Simulation summary

We ran HSE06 on r2SCAN geometries on a Zn atom (bonded to 4 O; 3.71 Å from the defect) at an O vacancy holding one H (charge -1; as H on metal; the missing O was bonded to 2 In and 2 Zn; nearest metals Zn at 1.8 Å, In at 2.0 Å, In at 2.3 Å, Zn at 2.4 Å and Zn at 3.3 Å) in non-crystalline In-Zn oxide of metal composition In:Zn = 1:3 (remark: such values missed their lab check; a learned potential made the glass; it may ionize in a larger cell; metals trap two of the electrons, and in HSE06 such forms are almost never as stable as charge +1; the sign means little, as η is near 1) and found that its ⁶⁷Zn quadrupolar coupling constant C_Q is -29.5 MHz.
We ran HSE06 ΔSCF on r2SCAN+rVV10 geometries on a surface Ga atom (bonded to 3 O, and to O of the adsorbate; 0.1 Å below the adsorbate-free surface's top heavy atom; Ga-O 1.81 to 1.87 Å, Ga-adsorbate O 1.87 Å) beside reacted acetic acid (split into C2H3O2 (on Ga) and H (on O)) on beta-Ga2O3 (010) (clean surface) (surface coverage 0.73 nm⁻²) (remark: its lab check passed, but had no case like this; the surface is metastable, as it has a lower form; its calibration, in a metal, may not carry over; other products may be lower) and found that its Ga 2p3/2 core-electron binding energy (CEBE) from the adsorbate-free substrate's vacuum level on a scale anchored to one measured line is 1123.97 eV.
We ran r2SCAN+rVV10 on HNMe2 adsorbed on bare rutile SnO2(110) (coverage 0.78 per nm², intact) and found that its length of the shortest adsorbate-to-surface N-Sn bond is 2.24 Å, its closest H···O hydrogen-bonding contact, adsorbate N-H as donor is 1.91 Å, its largest-magnitude change in C-N bond length on adsorption (signed) is 0.027 Å, its largest-magnitude change in N-H bond length on adsorption (signed) is 0.027 Å and its largest-magnitude change in C-H bond length on adsorption (signed) is -0.014 Å.
When a surface C atom (bonded to 3 H, and to F of the adsorbate; 1.5 Å above the adsorbate-free surface's top heavy atom) beside reacted ClF3 (split into CH3Cl (with CH3 from the slab, with no bond to the surface), CH3F (with CH3 from the slab, with no bond to the surface) and 2 × F (on Si)) on (101) face of alpha-cristobalite SiO2 with 2.4 O-bound trimethylsilyl groups and 2.4 OH groups per square nanometre (surface coverage 0.61 nm⁻²) is calculated with r2SCAN ΔSCF on r2SCAN+rVV10 geometries (remark: its lab check passed, but had no case like this; one of several forms of this termination; other products may be lower), the C 1s core-electron binding energy (CEBE) from the adsorbate-free substrate's vacuum level on a scale anchored to one measured line is 292.10 eV.
When wurtzite GaN with 8.33% Y on the cation sublattice (zero stress, single Ga44Y4N48 SQS, homogeneous polarization switching via the nonpolar h-BN-like phase) is calculated with r2SCAN+rVV10, the average volume per cation in the transition-state structure is 23.07 Å^3, the c/a ratio at the transition state is 1.400 and the theoretical electronic band gap (at the transition state) is 1.8 eV.
We ran transition-state theory on ωB97M-V//PBE0-D3(BJ) on the gas-phase reaction NbMe5 + NH3 → NbMe4(NH2) + CH4 (remark: not checked against measurements; the barrier from the reactants' complex may be much higher) and found that its lg(k′/s⁻¹) at 200 °C and 100 Pa coreactant partial pressure, pseudo-first-order is -3.5, its lg(k′/s⁻¹) at 300 °C and 100 Pa coreactant partial pressure, pseudo-first-order is -2.5 and its lg(k′/s⁻¹) at 400 °C and 100 Pa coreactant partial pressure, pseudo-first-order is -1.8.
We ran HSE06 on a Si vacancy with added 2 H near the interface of SiO2 on Si(001) (model 3) (3.4 Å deep in Si, measured from interface 1) (remark: one site in one model; a nearby site is lower; a lower state of another sort isn't counted; includes a wider rearrangement of the stack; not checked against measurements) and found that its E(products) − E(reactants) for passivation by atom exchange with molecular H2, with εF at silicon midgap is -1.28 eV.
When atomic H adsorbed on Ir(111) precovered with 7.8 O per nm² (1.03 nm² cell) is calculated with rev-vdW-DF2 (remark: this method missed its lab check on clean surfaces), the ΔEf (vs. H2(g)) is -0.09 eV and the shift in adsorption energy vs. the clean surface (positive if weaker) is 0.41 eV.
When SiH3 adsorbed on the N(CH3)2-precovered, Si-terminated C54-TiSi2(111) surface (3.7 N(CH3)2/nm²) (slab cell with a surface area of 1.36 nm²) is calculated with RPBE//rev-vdW-DF2 (remark: the same calculation in rev-vdW-DF2 missed its lab check on clean surfaces), the formation energy (reference species: SiH4(g), H2(g)) is 0.64 eV and the shift in adsorption energy vs. the clean surface (positive if weaker) is 0.62 eV.
When (cyclopentadienyl)trimethoxohafnium adsorbed on amorphous Ta2O5 with 4.7×10¹⁴ OH/cm² (in-plane cell area 1.27 nm²) is calculated with transition-state theory on ωB97M-V//r2SCAN+rVV10 (remark: not checked against measurements; includes a rearrangement of the surface; one patch of a glass that a learned potential made; the slab has a lower form), the Arrhenius desorption activation energy of the intact molecule at 250 °C is 2.35 eV, the base-10 logarithm of the rate constant for desorption of the intact molecule in s⁻¹ at 150 °C is -3.5, the base-10 logarithm of the rate constant for desorption of the intact molecule in s⁻¹ at 250 °C is 1.9, the base-10 logarithm of the rate constant for desorption of the intact molecule in s⁻¹ at 350 °C is 5.5 and the base-10 logarithm of the rate constant for desorption of the intact molecule in s⁻¹ at 450 °C is 8.1.
We ran RPBE on sulfur as an impurity at the asymmetrical 52.2° (3 -4 0)//(2 -11 10) boundary (Σ = 75) in b.c.c. molybdenum (lowest configuration found in the search, areal density 1.34 solute atoms/nm²) (remark: not checked against measurements) and found that its segregation energy per solute, mean, from its most favourable site in bulk Mo (negative if bound) is -2.68 eV.
When the reaction HfH* + 3 F* → Hf vacancy + HfHF3(g) at a top Hf atom (originally bonded to already come out onto the surface, 6.3 Å from its site, and has 6 F) on fluorinated m-HfO2(-111) with 18.3 F/nm² (after surface restructuring, in a cell of 1.31 nm²) is calculated with rev-vdW-DF2//r2SCAN+rVV10 (remark: not checked against measurements; the surface has many rebuilt forms, and lower ones may exist; the surface is metastable, as it has a lower form), the energy to desorb the etch product is 2.00 eV.
We ran scalar-relativistic CCSD(T) on the Cr–Cs pair (neutral atoms, isolated) (zero of energy at infinitely separated atoms, lowest electronic state obtained) (remark: not checked against measurements; less sure, as one determinant describes the pair poorly) and found that its two-body interaction energy at 3 Å separation is -0.586 eV.
We ran r2SCAN+rVV10 on one Cu atom on free-standing monolayer 1H-MoS2 with one S vacancy in the upper face (remark: this method missed its lab check) and found that its binding energy at the global-minimum site with respect to the free atom, positive if bound is 3.30 eV, its ETS (through-sheet penetration, free atom = 0) is 1.58 eV, its relative energy of the deepest site (zero: Cu atom in its bulk) is 0.83 eV, its transition-state energy for passing through the sheet, relative to bulk Cu is 5.71 eV, its most favorable site energy, adatom on the perfect sheet as reference is -1.52 eV and its ETS for penetration vs. adatom on the pristine sheet is 3.36 eV.
When the reaction Ti(N(CH3)2)2(C2H5)Cl* → Ti(N(CH3)2)2Cl* + C2H5* on Al-terminated Al3Ti(110) is calculated with harmonic transition-state theory on optB88-vdW//rev-vdW-DF2 (remark: the same calculation in rev-vdW-DF2 missed its lab check on barriers), the log₁₀ of the forward rate constant kf (s⁻¹) at 200 °C is 7.1, the log₁₀ of the forward rate constant kf (s⁻¹) at 300 °C is 8.3, the log₁₀ of the forward rate constant kf (s⁻¹) at 400 °C is 9.1 and the log10 of the reverse rate coefficient in s⁻¹ per surface site at 300 °C, for unit coverages of the reacting species is 3.3.
We ran HSE06 on r2SCAN+rVV10 geometries on an α-In2Se3-structured In2S3 single layer (εxx = εyy = -2%, uniform P → −P switching in a fixed cell) (remark: not checked against measurements; not at this method's own saddle) and found that its switching barrier is 24.71 meV per 5-atom cell.
We ran r2SCAN+rVV10 on EtSH adsorbed on bare monoclinic ZrO2(-111) (coverage 0.75 per nm², intact) and found that its adsorbate charge state from Bader charge analysis (net charge, electron gain negative) is 0.04 e and its adsorbate-induced shift of the vacuum level is -0.31 eV.
We ran r2SCAN on r2SCAN+rVV10 geometries on a C atom (bonded to H, 2 C and Ru; one of 5 alike) of intact adsorbed (benzene)(1,3-cyclohexadiene)ruthenium on bare Ru(0001) surface (surface coverage 0.99 nm⁻²) (remark: partly dissociated, with a bond stretched by over 18%; at best metastable, as a reacted form is lower) and found that its initial-state Bader charge of C (no core hole) is -0.07 e, its final-state partial charge on C from Bader analysis, including the charge of the core hole is -1.10 e, its adsorbate's uptake of Bader electrons in response to core ionisation (overstates the charge transfer) is 0.86 and its range (max − min) of C 1s shifts over like atoms in the initial-state approximation is 0.53 eV.
We ran PBE0-D3(BJ)//ωB97X-D3(BJ) on the gas-phase dissociation ZrCpF3 → ZrF3 + Cp (remark: not checked against measurements) and found that its bond dissociation energy at 0 K is 4.09 eV.
When the reaction CH3Cl(g) → CH3* + Cl* (dissociative adsorption; CH3 goes to the C atom and Cl to the Si atom) at an atom of a step's edge and a top atom bonded to it (bare Si and bare C) on 4H-polytype SiC, (000-1) surface with bilayer steps, remaining dangling bonds terminated by H (in-plane supercell area 2.62 nm²) is calculated with r2SCAN+rVV10 (remark: not checked against measurements), the energy of adsorption before reaction, with negative values for bound states is -0.59 eV and the reaction energy relative to the separated reactants is -4.08 eV.
We ran transition-state theory on rev-vdW-DF2//r2SCAN+rVV10 on the reaction aniline → NHPh* + H* (by N-H scission) on disordered RuO2 layer on Ru(0001), with 3.8 OH per nm² (a model of ruthenium's native oxide) (1.57 nm² cell, gas at 10 Pa) (remark: this method missed its lab check on sticking probabilities; its electronic state is in doubt; one patch of a glass that a learned potential made; with estimated vibrations) and found that its log10 of the forward rate constant from the adsorbed state (s⁻¹) at 250 °C is 3.2.
We ran r2SCAN+rVV10 on antipolar o-Hf0.5Zr0.5O2 (Pbca) with 6.25% Sb cation substitution compensated by 1.56% vacancies on the O sublattice (stress-free, Hf15Zr15Sb2O63 SQS supercell, one configuration) (remark: not checked against measurements) and found that its smallest pseudocubic lattice constant is 5.021 Å, its bpc (apc ≤ bpc ≤ cpc) is 5.089 Å and its largest pseudocubic lattice parameter is 5.260 Å.
When the band of the symmetric Si-H stretch of SiH3 bonded to Ge (one mode per cell) at the reacting site after the step SiH4(g) → SiH3* + H* (at neighbouring atoms of two dimers in one row (bare Ge and bare Ge)) on Si(001)-2×1 surface without adsorbates (2.4 nm² per periodic cell) is calculated with rev-vdW-DF2 (remark: the product may have lower forms), the avg. bond length (stretching bonds) is 1.495 Å.
We ran B2GP-PLYP-D3(BJ)//ωB97X-D3(BJ) on the gas-phase dissociative ionization e⁻ + GaMe(iBu) → Ga(iBu) + CH3⁺ + 2 e⁻ (remark: not checked against measurements) and found that its thermochemical reaction threshold ΔE(0 K) is 11.22 eV.
We ran ωB97X-D3(BJ) on gaseous Y(EtCp)2⁺ (singlet, rearranged, cation of: bis(ethylcyclopentadienyl)yttrium) and found that its Hirshfeld partial charge on yttrium is 0.61 e.
When an oxygen divacancy (Vac_{O}–Vac_{O}) in monoclinic HfZrO4 in Pc, #7 (atomically ordered alloy, global-minimum geometry for each charge state q) is calculated with DD-r2SCAN (remark: not checked against measurements), the lowest principal elastic dipole moment at charge 0 (positive sign: defect expands the lattice) is -9.1 eV, the intermediate eigenvalue of the elastic dipole tensor in charge state 0 (positive for lattice expansion) is -3.8 eV and the P1 in the 0 charge state (elastic dipole principal values ordered P1 ≥ P2 ≥ P3, positive for dilatation of the crystal) is -2.8 eV.
When PF2* → PF* + F* on the Si-terminated Mo3Si(110) surface is calculated with RPBE//rev-vdW-DF2, the activation barrier relative to the adsorbed reactant is 0.33 eV.
We ran PBE0-D3(BJ)//ωB97X-D3(BJ) on gaseous Zn(MeCp) (name: (methylcyclopentadienyl)zinc) (remark: not checked against measurements) and found that its ionization energy without geometry relaxation is 7.75 eV, its IE_ad is 7.41 eV, its vertical first electron affinity is 1.12 eV, its AEA with rearrangement upon electron attachment is 1.77 eV and its anion VDE (rearranged anion structure) is 2.53 eV.
When gaseous Rh(NO) (name: nitrosylrhodium) is calculated with ωB97X-D3(BJ), the zero-point energy correction is 0.170 eV.
We ran HSE06 on r2SCAN geometries on an O atom (bonded to 2 In and 2 Zn; 3.98 Å from the defect) at interstitial H (charge -1; as H on metal; nearest metals In at 1.9 Å, In at 1.9 Å, In at 3.1 Å, Zn at 3.1 Å and Zn at 3.2 Å) in amorphous In-Zn oxide (In:Zn = 1:2) (remark: such values missed their lab check; a learned potential made the glass; usually not the lowest form at this charge) and found that its oxygen-17 quadrupolar coupling C_Q is 1.57 MHz.
When cation–anion codoped Pca2₁ HfO2 (Ta on 3.12% of cation sites, N on 1.56% of anion sites) (0 GPa, one Hf31TaO63N quasirandom supercell, spatially uniform +P to −P switching, cross-plane oxygen motion through Pbcm) is calculated with HSE06 on r2SCAN+rVV10 geometries (remark: not checked against measurements), the activation barrier for ferroelectric switching is 191.0 meV per formula unit.
We ran ωB97M-V without VV10//ωB97X-D3(BJ) on gaseous AlH(iBu) (name: hydrido(isobutyl)aluminium) and found that its magnitude of the dipole moment is 1.07 D.